Calculated properties

formula & space group & system & method & result \\
\hline
magnesium carbodiimide & R-3m & rhodium replacing magnesium (Rh_Mg), 1/16 substitution & HSE06+SOC & computed widest gap near the Fermi level 1.715 eV; computed gap between filled and empty levels 1.381 eV; net spin moment of the cell 1.001 μB; largest spin moment on one atom 0.702 μB; largest orbital moment on one atom, in size 0.007 μB \\
Sc3In2AlN6 & P2/m & - & r²SCAN+SOC & computed widest gap near the Fermi level 1.381 eV; computed gap between filled and empty levels 1.381 eV \\
In2Al4P5Sb & Cm & neutral H interstitial, 36-atom cell & hybrid DFT (HSE06) & computed widest gap near the Fermi level 1.281 eV; computed gap between filled and empty levels 0.000 eV \\
Sc2AlN3 & Pmmn & zirconium replacing scandium (Zr_Sc) (site 2 of 2), 1/16 substitution & hybrid DFT (HSE06) & computed widest gap near the Fermi level 1.278 eV; computed gap between filled and empty levels 0.000 eV \\